crystal	theory	result
B adatom defect in free-standing monolayer h-BN	dielectric-dependent range-separated hybrid r2SCAN	stable defect charge q (E_F = midgap) 0.00 e; q_max (stable charge states) 1 e; lower end of the range of stable charges -1 e
Nb_S defect in a free-standing 2H-WS2 monolayer	dielectric-dependent range-separated hybrid r2SCAN	stable defect charge q (E_F = midgap) 0.00 e; q_max (stable charge states) 1 e; lower end of the range of stable charges -1 e
Ir on W's site in free-standing monolayer 2H-WSe2	r2SCAN+rVV10	stable defect charge q (E_F = midgap) 0.00 e
S_i within the layer of freestanding monolayer MoS2 (2H phase) under a biaxial compressive strain of 2%	HSE06	stable defect charge q (E_F = midgap) 0.00 e; q_max (stable charge states) 1 e; lower end of the range of stable charges -1 e
F adatom on free-standing monolayer 2H-MoTe2	HSE06	stable defect charge q (E_F = midgap) -1 e; q_max (stable charge states) 1 e; lower end of the range of stable charges -1 e